Simulation summary

DFT (r2SCAN) predicts that Cu1 Ga2 Ni2 (P4/mbm, #127) has an average QTAIM charge of Ni of -0.40 e, an average QTAIM charge of Cu of 0.09 e and an average QTAIM charge of Ga of 0.35 e.
DFT (r2SCAN) gives Au3 Ca8 Pd2 (Cmmm, #65) an average QTAIM charge of Ca of 1.29 e, an average QTAIM charge of Pd of -2.30 e and an average QTAIM charge of Au of -1.91 e.
DFT (r2SCAN) predicts that Pd6 Ru1 Ta2 (C2/m, #12) has an average QTAIM charge of Ta of 1.52 e, an average QTAIM charge of Ru of -0.43 e and an average QTAIM charge of Pd of -0.44 e.
DFT (r2SCAN) predicts that SrPt3P (P4/nmm) has an average QTAIM charge of Sr of 1.44 e, an average QTAIM charge of Pt of -0.48 e and an average QTAIM charge of P of 0.01 e.
r2SCAN+rVV10 predicts that Ga1 Sr2 (I4/mmm, #139) has an average QTAIM charge of Sr of 1.06 e and an average QTAIM charge of Ga of -2.11 e.
DFT (r2SCAN) predicts that VRuRhGe (I-4m2) has an average QTAIM charge of V of 1.20 e, an average QTAIM charge of Ru of -0.60 e, an average QTAIM charge of Rh of -0.70 e and an average QTAIM charge of Ge of 0.10 e.
r2SCAN+U gives Br6 Rb1 Tl1 U1 (P-31c, #163) an average QTAIM charge of Rb of 0.88 e, an average QTAIM charge of Tl of 0.72 e, an average QTAIM charge of U of 2.27 e and an average QTAIM charge of Br of -0.64 e.
r2SCAN+rVV10 gives C26H16N4O4 (P-1, #2) an average QTAIM charge of C of 0.33 e, an average QTAIM charge of H of 0.08 e, an average QTAIM charge of O of -1.21 e and an average QTAIM charge of N of -1.28 e.
DFT (r2SCAN) predicts that Ag1 Al4 Ca2 Pt3 (P-4m2, #115) has an average QTAIM charge of Ca of 1.45 e, an average QTAIM charge of Pt of -2.94 e, an average QTAIM charge of Ag of -1.07 e and an average QTAIM charge of Al of 1.75 e.
DFT (r2SCAN) predicts that Ga1 In1 Pd2 (P63/mmc, #194) has an average QTAIM charge of Pd of -0.60 e, an average QTAIM charge of In of 0.68 e and an average QTAIM charge of Ga of 0.52 e.
DFT (r2SCAN) gives Al3 Pd4 Y2 (Cmce, #64) an average QTAIM charge of Y of 1.73 e, an average QTAIM charge of Pd of -1.93 e and an average QTAIM charge of Al of 1.42 e.
r2SCAN+rVV10 predicts that Ca1 N1 Te1 (P21/c, #14) has an average QTAIM charge of Ca of 1.49 e, an average QTAIM charge of N of -0.07 e and an average QTAIM charge of Te of -1.42 e.
DFT (r2SCAN) predicts that Ba2 Pd1 Rh1 Zn6 (Fm-3m, #225) has an average QTAIM charge of Ba of 1.27 e, an average QTAIM charge of Rh of -1.11 e, an average QTAIM charge of Pd of -1.08 e and an average QTAIM charge of Zn of -0.06 e.
DFT (r2SCAN) predicts that Ag3 La2 Pd1 (Pmm2, #25) has an average QTAIM charge of La of 1.51 e, an average QTAIM charge of Pd of -1.01 e and an average QTAIM charge of Ag of -0.67 e.
DFT (r2SCAN) predicts that Nb1 Ru1 Si2 Y2 (P-4m2, #115) has an average QTAIM charge of Y of 1.48 e, an average QTAIM charge of Nb of 0.99 e, an average QTAIM charge of Ru of -0.98 e and an average QTAIM charge of Si of -1.48 e.
DFT (r2SCAN) predicts that Mn1 Pd8 V2 (C2/m, #12) has an average QTAIM charge of V of 1.22 e, an average QTAIM charge of Mn of 0.95 e and an average QTAIM charge of Pd of -0.42 e.